[scalar-relativistic Hartree-Fock] isolated neutral Fe–Xe diatomic system, lowest electronic state found, spin-unrestricted (remark: unlike r2SCAN's): net unpaired electron count at an internuclear distance of 0.4 Å = 0.00, net unpaired electron count at an internuclear distance of 1.5 Å = 4, net unpaired electron count at an internuclear distance of 1.6 Å = 4, net unpaired electron count at an internuclear distance of 1.8 Å = 4
[r2SCAN] single H2O inserted into amorphous In-Ga-Zn oxide (10:1:1 cation ratio) as an intact molecule or an OH pair, at a site beside a void where it rests at charge 0 as two hydroxyls, with O bonded to In at 2.12 Å, In at 2.29 Å, In at 2.30 Å, and O bonded to In at 2.09 Å, In at 2.14 Å (remark: a learned potential made the glass; not checked against measurements, and a related check on crystals missed; one site in one model): E(2 OH) − E(intact molecule) = -0.34 eV
[r2SCAN] amorphous phase of InGaZnO4 (270 K/ps quench), Ga atom (with a share of the trapped electrons; neighbours O at 1.87, 1.89 and 1.96 Å; nearest metal In at 2.71 Å; 1.67 Å from the defect) at an O vacancy (charge 0; the missing O was bonded to 1 In and 2 Ga; nearest metals Ga at 1.7 Å, In at 2.0 Å, Ga at 2.1 Å, Ga at 3.0 Å and Zn at 3.3 Å) (remark: not checked against measurements; a learned potential made the glass; with the core hole its sign may differ): initial-state contribution to the Ga 1s binding energy shift from the average over Ga atoms in the defect-free film = 0.07 eV, defect-induced initial-state shift in the Ga 1s binding energy of the same atom = -0.07 eV
[optB88-vdW//rev-vdW-DF2] reaction Ru(C2H5)Cp(CO)2* → Ru(CH3CH)Cp(CO)2* + H* on Ru(0001) precovered with 5.0 O per nm², 1.59 nm² cell (remark: the same calculation in rev-vdW-DF2 missed its lab check on clean surfaces' barriers): forward activation barrier from the adsorbed reactant = 0.58 eV, saddle-point energy with respect to the gaseous reactant = -1.52 eV, TS energy shift, covered minus clean surface, gas-referenced = 0.77 eV
[r2SCAN+rVV10] non-crystalline Al2O3 with 7.2 surface OH groups per square nanometer, MoO2Cl2 adsorbed on a full inhibitor layer of hexafluoroacetylacetone (enol) (bound by Hhfac + OH* → C5HO2F6* + H2O; 2.7 per nm²), 1.11 nm² cell (remark: one patch of a glass that a learned potential made; the slab has a lower form): nearest-neighbour distance from the molecule's Mo to inhibitor F = 3.21 Å, z-position of the precursor Mo relative to the top heavy atom of the undisturbed layer = 0.3 Å, net charge of the adsorbed molecule by Bader charge analysis = 0.02 e
[ωB97X-D3(BJ)] gaseous CoCp2⁺, singlet, cation of: bis(cyclopentadienyl)cobalt: Hirshfeld charge on Co = 0.19 e, Hirshfeld charge per Cp ligand = 0.41 e
[optB88-vdW//rev-vdW-DF2] surface-bound WBr2 on silicon-terminated tetragonal WSi2(112) (remark: the same calculation in rev-vdW-DF2 missed its lab check): formation energy (reference species: W(s), HBr(g), H2(g)) = -2.55 eV
[r2SCAN + dilute-defect thermodynamics] TiSi2 (Cmcm), Si vacancy, the 4c Si site whose nearest neighbor is Si at 2.38 Å (remark: not checked against measurements): effective E_f of the defect in stoichiometric material at low T = 0.88 eV